Calculated properties

Crystal; Space group; Case; Method; Remark; Result
TiV; Pm-3m; -; GGA-PBE; doubtful; ΔH_f 0.12 eV atom⁻¹
WTiO4; Pmmm; -1.5% biaxial strain in the (100) plane; r²SCAN; -; "mean density of states in a window of roughly ±0.4 eV centred on E_F 0.475 states/eV per atom; E(ε) − E(0) 6.605 meV/atom; average in-plane stress (tensile positive) -6.126 GPa"
GeSiO4; Cmmm; +1.5% biaxial strain in the (001) plane; LDA; -; calculated minimum direct energy gap 3.214 eV
InNbC2; P6_3mc; -; GGA-PBEsol; -; CBM effective mass 0.50 m_e